Formula, Space group, Functional, Remark, ΔH_mix relative to HfC (Fm-3m) and HfN (Fm-3m) [meV/atom]
Hf4C3N, Pm-3m, PBEsol, doubtful: it includes the strain energy of another functional's geometry, -53.28